First-principles data

With ωB97X-D3(BJ), we obtain for the vapor-phase conversion of NbI5 and SiH2Cl2 into NbHI4 and SiHCl2I by exchange of ligands a r(Nb–H) for the bond formed in the first product of 1.69 Å, a Mayer's bond order for the new niobium-hydrogen bond in the first-listed product of 0.92, a q_Hirshfeld(Nb) in product 1 of 0.45 e, a distance between the newly bonded Si and I atoms in the second product of 2.40 Å, a Si–I Mayer bond order in the second product (new bond) of 1.21 and a Hirshfeld charge on Si in the second product of 0.30 e.

With DFT-r2SCAN, we obtain for an O atom (neighbours Ga at 1.85 Å (which has 4 O), Ga at 1.94 Å (5 O), In at 2.09 Å (5 O); 2.83 Å from the defect) at an O vacancy holding one H (charge +1; as H on metal; the missing O was bonded to 3 In; nearest metals In at 2.2 Å, In at 2.5 Å, In at 2.6 Å, In at 2.8 Å and Ga at 3.0 Å) in amorphous indium gallium oxide with an atomic In:Ga ratio of 3:1 (remark: not checked against measurements; a learned potential made the glass; without the cell's charged background, about 0.2 eV higher per unit of positive charge; with the core hole its sign may differ) a ΔEB(O 1s, initial state) with respect to the pristine-film O average of 0.33 eV and an O 1s BE shift (initial state only, same atom, defective minus pristine) of -0.28 eV.